Calculated properties

gaseous W(PF3)4, name: tetrakis(trifluorophosphine)tungsten | binary-encounter-Bethe (BEB) theory on Hartree-Fock orbitals with an ωB97M-V threshold (remark: not checked against measurements) | Maxwellian-averaged ionization rate coefficient at an electron temperature of 2 eV: 6.6e-16 m³/s | Maxwellian-averaged ionization rate coefficient at an electron temperature of 3 eV: 4.2e-15 m³/s | Maxwellian-averaged ionization rate coefficient at an electron temperature of 5 eV: 2.4e-14 m³/s | Maxwellian-averaged ionization rate coefficient at an electron temperature of 10 eV: 1.3e-13 m³/s
gaseous MoMeCl5, name: pentachloro(methyl)molybdenum | binary-encounter-Bethe (BEB) theory on G0W0 levels//ωB97X-D3(BJ) (remark: not checked against measurements) | Maxwellian-averaged ionization rate coefficient at an electron temperature of 2 eV: 5.7e-16 m³/s | Maxwellian-averaged ionization rate coefficient at an electron temperature of 3 eV: 5.2e-15 m³/s | Maxwellian-averaged ionization rate coefficient at an electron temperature of 5 eV: 3.6e-14 m³/s | Maxwellian-averaged ionization rate coefficient at an electron temperature of 10 eV: 1.9e-13 m³/s
gaseous HfFCl, name: chlorofluorohafnium | binary-encounter-Bethe (BEB) theory on G0W0 levels//ωB97X-D3(BJ) (remark: not checked against measurements) | Maxwellian-averaged ionization rate coefficient at an electron temperature of 2 eV: 7.6e-16 m³/s | Maxwellian-averaged ionization rate coefficient at an electron temperature of 3 eV: 4.1e-15 m³/s | Maxwellian-averaged ionization rate coefficient at an electron temperature of 5 eV: 2e-14 m³/s | Maxwellian-averaged ionization rate coefficient at an electron temperature of 10 eV: 8.1e-14 m³/s
gaseous ScBr, name: scandium monobromide | binary-encounter-Bethe (BEB) theory on G0W0 levels//ωB97X-D3(BJ) (remark: not checked against measurements; a ground state's spin is unsure) | Maxwellian-averaged ionization rate coefficient at an electron temperature of 2 eV: 1.5e-15 m³/s | Maxwellian-averaged ionization rate coefficient at an electron temperature of 3 eV: 7.1e-15 m³/s | Maxwellian-averaged ionization rate coefficient at an electron temperature of 5 eV: 2.9e-14 m³/s | Maxwellian-averaged ionization rate coefficient at an electron temperature of 10 eV: 1e-13 m³/s
gaseous GaF3(py), name: trifluoro(pyridine)gallium | binary-encounter-Bethe (BEB) theory on G0W0 levels//ωB97X-D3(BJ) (remark: not checked against measurements) | Maxwellian-averaged ionization rate coefficient at an electron temperature of 2 eV: 1.6e-16 m³/s | Maxwellian-averaged ionization rate coefficient at an electron temperature of 3 eV: 1.8e-15 m³/s | Maxwellian-averaged ionization rate coefficient at an electron temperature of 5 eV: 1.5e-14 m³/s | Maxwellian-averaged ionization rate coefficient at an electron temperature of 10 eV: 9.7e-14 m³/s
gaseous TaH2F2, name: difluorodihydridotantalum | binary-encounter-Bethe (BEB) theory on G0W0 levels//ωB97X-D3(BJ) (remark: not checked against measurements) | Maxwellian-averaged ionization rate coefficient at an electron temperature of 2 eV: 2.7e-16 m³/s | Maxwellian-averaged ionization rate coefficient at an electron temperature of 3 eV: 1.8e-15 m³/s | Maxwellian-averaged ionization rate coefficient at an electron temperature of 5 eV: 1.1e-14 m³/s | Maxwellian-averaged ionization rate coefficient at an electron temperature of 10 eV: 5.4e-14 m³/s
gaseous ZnCl(dmp), name: chloro(3-dimethylaminopropyl)zinc | binary-encounter-Bethe (BEB) theory on G0W0 levels//ωB97X-D3(BJ) (remark: not checked against measurements) | Maxwellian-averaged ionization rate coefficient at an electron temperature of 2 eV: 5.6e-16 m³/s | Maxwellian-averaged ionization rate coefficient at an electron temperature of 3 eV: 4.5e-15 m³/s | Maxwellian-averaged ionization rate coefficient at an electron temperature of 5 eV: 2.9e-14 m³/s | Maxwellian-averaged ionization rate coefficient at an electron temperature of 10 eV: 1.5e-13 m³/s
gaseous MnEt(CO)4, name: tetracarbonyl(ethyl)manganese | binary-encounter-Bethe (BEB) theory on Hartree-Fock orbitals with an ωB97M-V threshold (remark: not checked against measurements; its ionization threshold is unsure) | Maxwellian-averaged ionization rate coefficient at an electron temperature of 2 eV: 4.3e-16 m³/s | Maxwellian-averaged ionization rate coefficient at an electron temperature of 3 eV: 2.9e-15 m³/s | Maxwellian-averaged ionization rate coefficient at an electron temperature of 5 eV: 1.8e-14 m³/s | Maxwellian-averaged ionization rate coefficient at an electron temperature of 10 eV: 1e-13 m³/s
gaseous Se(OMe), name: methoxoselenium | binary-encounter-Bethe (BEB) theory on G0W0 levels//ωB97X-D3(BJ) (remark: not checked against measurements) | Maxwellian-averaged ionization rate coefficient at an electron temperature of 2 eV: 3.9e-16 m³/s | Maxwellian-averaged ionization rate coefficient at an electron temperature of 3 eV: 2.6e-15 m³/s | Maxwellian-averaged ionization rate coefficient at an electron temperature of 5 eV: 1.5e-14 m³/s | Maxwellian-averaged ionization rate coefficient at an electron temperature of 10 eV: 6.8e-14 m³/s
gaseous TaCl4(NSi2H6), name: tetrachloro(disilylamido)tantalum | binary-encounter-Bethe (BEB) theory on Hartree-Fock orbitals with an ωB97M-V threshold (remark: not checked against measurements) | Maxwellian-averaged ionization rate coefficient at an electron temperature of 2 eV: 3.3e-16 m³/s | Maxwellian-averaged ionization rate coefficient at an electron temperature of 3 eV: 3.5e-15 m³/s
gaseous BBr, name: boron monobromide | binary-encounter-Bethe (BEB) theory on G0W0 levels//ωB97X-D3(BJ) (remark: not checked against measurements) | Maxwellian-averaged ionization rate coefficient at an electron temperature of 2 eV: 2e-16 m³/s | Maxwellian-averaged ionization rate coefficient at an electron temperature of 3 eV: 1.6e-15 m³/s | Maxwellian-averaged ionization rate coefficient at an electron temperature of 5 eV: 1e-14 m³/s | Maxwellian-averaged ionization rate coefficient at an electron temperature of 10 eV: 4.9e-14 m³/s
gaseous BMe2Et, name: ethyldimethylborane | binary-encounter-Bethe (BEB) theory on G0W0 levels//ωB97X-D3(BJ) (remark: not checked against measurements) | Maxwellian-averaged ionization rate coefficient at an electron temperature of 2 eV: 2.3e-16 m³/s | Maxwellian-averaged ionization rate coefficient at an electron temperature of 3 eV: 2.3e-15 m³/s | Maxwellian-averaged ionization rate coefficient at an electron temperature of 5 eV: 1.7e-14 m³/s | Maxwellian-averaged ionization rate coefficient at an electron temperature of 10 eV: 9.9e-14 m³/s
gaseous SnMe(NMe2)3, name: tris(dimethylamido)(methyl)tin | binary-encounter-Bethe (BEB) theory on G0W0 levels//ωB97X-D3(BJ) (remark: not checked against measurements) | Maxwellian-averaged ionization rate coefficient at an electron temperature of 2 eV: 1.4e-15 m³/s | Maxwellian-averaged ionization rate coefficient at an electron temperature of 3 eV: 8.8e-15 m³/s | Maxwellian-averaged ionization rate coefficient at an electron temperature of 5 eV: 5e-14 m³/s | Maxwellian-averaged ionization rate coefficient at an electron temperature of 10 eV: 2.5e-13 m³/s
gaseous Ti(CF3)Cl3, name: trichloro(trifluoromethyl)titanium | binary-encounter-Bethe (BEB) theory on G0W0 levels//ωB97X-D3(BJ) (remark: not checked against measurements) | Maxwellian-averaged ionization rate coefficient at an electron temperature of 2 eV: 1.8e-16 m³/s | Maxwellian-averaged ionization rate coefficient at an electron temperature of 3 eV: 2.1e-15 m³/s | Maxwellian-averaged ionization rate coefficient at an electron temperature of 5 eV: 1.7e-14 m³/s | Maxwellian-averaged ionization rate coefficient at an electron temperature of 10 eV: 1e-13 m³/s
gaseous Re(NMe2), name: (dimethylamido)rhenium | binary-encounter-Bethe (BEB) theory on G0W0 levels//ωB97X-D3(BJ) (remark: not checked against measurements) | Maxwellian-averaged ionization rate coefficient at an electron temperature of 2 eV: 1.9e-15 m³/s | Maxwellian-averaged ionization rate coefficient at an electron temperature of 3 eV: 9.1e-15 m³/s | Maxwellian-averaged ionization rate coefficient at an electron temperature of 5 eV: 3.9e-14 m³/s | Maxwellian-averaged ionization rate coefficient at an electron temperature of 10 eV: 1.5e-13 m³/s
gaseous Mo(cod)(CO)2, name: dicarbonyl(1,5-cyclooctadiene)molybdenum | binary-encounter-Bethe (BEB) theory on G0W0 levels//ωB97X-D3(BJ) (remark: not checked against measurements) | Maxwellian-averaged ionization rate coefficient at an electron temperature of 2 eV: 2.4e-15 m³/s | Maxwellian-averaged ionization rate coefficient at an electron temperature of 3 eV: 1.3e-14 m³/s | Maxwellian-averaged ionization rate coefficient at an electron temperature of 5 eV: 6.2e-14 m³/s | Maxwellian-averaged ionization rate coefficient at an electron temperature of 10 eV: 2.7e-13 m³/s